When Mn4Ni2GeSi in P-4m2 is calculated with r2SCAN, the imaginary part of the interband dielectric function at 0.5 eV is 32, the imaginary part of the interband dielectric function at 0.75 eV is 33, the imaginary part of the interband dielectric function at 1 eV is 28, the imaginary part of the interband dielectric function at 1.25 eV is 30, the imaginary part of the interband dielectric function at 1.5 eV is 28 and the imaginary part of the interband dielectric function at 2 eV is 21.
When Ni2AuAl2 in P4/mbm is calculated with r2SCAN, the imaginary part of the interband dielectric function at 3 eV is 14 and the imaginary part of the interband dielectric function at 5 eV is 9.2.
When Ba2SiN2 in Cmce is calculated with r2SCAN, the imaginary part of the interband dielectric function at 3 eV is 3.4 and the imaginary part of the interband dielectric function at 5 eV is 4.3.
When Cu2 Pd1 Zr1 in Pmmn is calculated with r2SCAN, the imaginary part of the interband dielectric function at 3 eV is 17 and the imaginary part of the interband dielectric function at 5 eV is 11.
When HfNi5Si in P4/mmm is calculated with r2SCAN, the imaginary part of the interband dielectric function at 3 eV is 18 and the imaginary part of the interband dielectric function at 5 eV is 12.
When YNi2Al in Pmma is calculated with r2SCAN, the imaginary part of the interband dielectric function at 3 eV is 11 and the imaginary part of the interband dielectric function at 5 eV is 7.2.
We ran r2SCAN on Ir5 Zn1 in P4/mmm and found that its imaginary part of the interband dielectric function at 0.5 eV is 153, its imaginary part of the interband dielectric function at 0.75 eV is 106, its imaginary part of the interband dielectric function at 1 eV is 63, its imaginary part of the interband dielectric function at 1.25 eV is 43, its imaginary part of the interband dielectric function at 1.5 eV is 36 and its imaginary part of the interband dielectric function at 2 eV is 33.
We ran r2SCAN+rVV10 on TlInS in P21/m and found that its imaginary part of the interband dielectric function at 3 eV is 13 and its imaginary part of the interband dielectric function at 5 eV is 7.0.